DFT results

- rock-salt GeSe [Fm-3m]: r²SCAN states at the Fermi level per eV per atom of its element (Ge 4s) 0.001, states at the Fermi level per eV per atom of its element (Ge 4p) 0.003, states at the Fermi level per eV per atom of its element (Se 4p) 0.001
- ZrTiInN [P-3m1]: r²SCAN colour CIELAB (L*) 79, colour CIELAB (a*) -2, colour CIELAB (b*) 3, colour CIELAB (C*) 3
- Y3Cu3Ga [C2/m]: r²SCAN volume 20.6 Å³/atom
- TaWRh6 [P4/mmm]: r²SCAN states at the Fermi level 0.55 per eV per atom